{"formula": "orthorhombic CoIrSi4Ta2Zr2", "sg": "C222, no. 21", "xc": "MACE-MPA-0 (machine-learned potential)", "lowest optical phonon at the zone centre (negative if imaginary) [cm⁻¹]": 35.26}
{"formula": "tetragonal ordered GaP0.8As0.2", "sg": "I-4m2, no. 119", "xc": "DFT (PBEsol)", "lowest optical phonon at the zone centre (negative if imaginary) [cm⁻¹]": 68.22, "mean electronic relative permittivity": 11.15, "mean lattice thermal conductivity at 300 K [W/(m K)]": 41.09, "lattice thermal conductivity across the c axis at 300 K [W/(m K)]": 46.74, "mean lattice thermal conductivity at 300 K with a single isotope of each element [W/(m K)]": 42.75, "long-wavelength refractive index (mean over directions)": 3.340}
{"formula": "Cu2HgGeTe2SSe", "sg": "Cm", "xc": "DFT (PBEsol)", "lowest optical phonon at the zone centre (negative if imaginary) [cm⁻¹]": 30.05}
{"formula": "Ti3Sn", "sg": "Pm-3m", "case": "+1.6% biaxial strain in the (001) plane, other dimensions held", "xc": "DFT (PBEsol)", "lowest optical phonon at the zone centre (negative if imaginary) [cm⁻¹]": 151.8}